{"formula": "ReGa₃", "sg": "P4₂/mnm, #136", "case": "r2SCAN-relaxed structure", "xc": "LAK", "mean Fermi velocity [×10⁵ m/s]": 2.50}
{"formula": "In₂Bi", "sg": "P6₃/mmc, #194", "case": "r2SCAN-relaxed structure", "xc": "PBEsol", "remark": "without dispersion, so weakly bound layers or chains may lie too far apart", "mean Fermi velocity [×10⁵ m/s]": 10.3}
{"formula": "gamma-titanium monohydride", "sg": "P4₂/mmc, #131", "case": "r2SCAN-relaxed structure", "xc": "PBEsol", "remark": "the lattice has imaginary phonons at 295 K in one or more functionals", "mean Fermi velocity [×10⁵ m/s]": 2.95}
{"formula": "Ca₅Pd₂", "sg": "C2/c, #15", "case": "r²SCAN geometry, b < c < a setting", "xc": "r2SCAN", "mean Fermi velocity [×10⁵ m/s]": 4.14}
{"formula": "Lu₃Pt₄", "sg": "R-3, #148", "case": "r2SCAN-relaxed structure", "xc": "HSE06", "mean Fermi velocity [×10⁵ m/s]": 5.89}
{"formula": "LuAg2", "sg": "I4/mmm", "case": "r2SCAN structure", "xc": "PBEsol", "mean Fermi velocity [×10⁵ m/s]": 7.92}
{"formula": "LiAg₂Ge", "sg": "Fm-3m, #225", "case": "r2SCAN-relaxed structure", "xc": "HSE06", "mean Fermi velocity [×10⁵ m/s]": 12.3}
{"formula": "AgSbTe2", "sg": "R-3m", "case": "r2SCAN structure", "xc": "r2SCAN", "remark": "without dispersion, so weakly bound layers or chains may lie too far apart; the lattice has imaginary phonons at 295 K in one or more functionals", "mean Fermi velocity [×10⁵ m/s]": 5.49}
{"formula": "La₃Sn₇", "sg": "Cmmm, #65", "case": "DFT-r2SCAN optimised structure, a_0 < c_0 < b_0", "xc": "r2SCAN", "mean Fermi velocity [×10⁵ m/s]": 6.11}
{"formula": "Nb₄CoSi", "sg": "P4/mcc, #124", "case": "r2SCAN-relaxed structure", "xc": "r²SCAN + spin-orbit coupling", "mean Fermi velocity [×10⁵ m/s]": 2.37}
{"formula": "Lu₄PdGa₁₂", "sg": "Im-3m, #229", "case": "r2SCAN-relaxed structure", "xc": "LAK", "mean Fermi velocity [×10⁵ m/s]": 7.47}
{"formula": "Li₂PtGa", "sg": "F-43m, #216", "case": "r2SCAN-relaxed structure", "xc": "HSE06", "mean Fermi velocity [×10⁵ m/s]": 11.2}
{"formula": "SrAuSi3", "sg": "I4mm", "case": "r2SCAN structure", "xc": "PBEsol", "mean Fermi velocity [×10⁵ m/s]": 9.27}
{"formula": "LaMg₂Cu₉", "sg": "P6₃/mmc, #194", "case": "r2SCAN-relaxed structure", "xc": "LAK", "mean Fermi velocity [×10⁵ m/s]": 4.77}
{"formula": "Chevrel-phase SnMo₆S₈", "case": "r2SCAN-relaxed structure", "xc": "HSE06", "mean Fermi velocity [×10⁵ m/s]": 2.12}
{"formula": "Ni₂SnP", "sg": "Pnma, #62", "case": "r²SCAN geometry, b < c < a setting", "xc": "PBEsol", "mean Fermi velocity [×10⁵ m/s]": 5.99}